DFT results

[hybrid DFT (HSE06)] ScPb [Pnma, no. 62]: bulk modulus = 67 GPa
[DFT (r2SCAN)] Sr2TiIrO6 [C2/m]: bulk modulus = 194 GPa
[DFT (r2SCAN)] Sc2AsSbO8 [Cmmm, no. 65]: bulk modulus = 201 GPa
[DFT-PBEsol] CoPd4In [Cmmm, no. 65]: bulk modulus = 179 GPa
[DFT-PBEsol] V2Ru [I4/mmm]: bulk modulus = 256 GPa
[PET-MAD-S 1.6+D3(BJ) (machine-learned potential)] AgScF4 [P4/mmm, no. 123]: bulk modulus = 106 GPa
[PET-OMat-S (machine-learned potential)] Ba2FeTaO6 [P4/mmm], P4/mmm order with 67% unlike pairs (remark: not the ground state): bulk modulus = 142 GPa
[PET-MAD-S 1.6 (machine-learned potential)] IrSb [P6_3mc, no. 186]: bulk modulus = 91 GPa